Simulation summary

Formula	System	Method	Remark	log10 of the surface reaction rate constant relative to the adsorbed state, k in s⁻¹, T = 250 °C
amorphous SiO2 film surface with an areal OH density of 4.1/nm²	reaction O-H* + RuO4 → O-RuO3(OH)* at a full inhibitor layer of methanesulfonic acid (bound by MeSO3H + OH* → CH3SO3* + H2O; 3.4 per nm²), less one molecule per cell,, 1.45 nm² supercell, gas pressure 10 Pa	transition-state theory on HSE06-D3(BJ)//r²SCAN+rVV10	not checked against measurements; one patch of a glass that a learned potential made; the slab has a lower form; with estimated vibrations	-3.0